DFT results

MgZn2In2Se6 (#1) / DFT-PBEsol / Voigt–Reuss–Hill shear modulus: 18.26 GPa / E_Hill: 47.20 GPa / maximum zone-centre vibrational frequency of the computational cell: 311.3 cm^-1 / mixing energy relative to Zn3In2Se6 and Mg3In2Se6 in the R3 structure: 1.085 meV per atom / Poisson's ratio νH in the Hill approximation: 0.292 / longitudinal sound velocity vl (polycrystalline): 3.517 km s⁻¹